First-principles data

compound & space group & method & electron effective mass [m_e] \\
\hline
Ca$_{4}$GeTe$_{5}$ & No. 139 & r²SCAN+rVV10 & 0.15 \\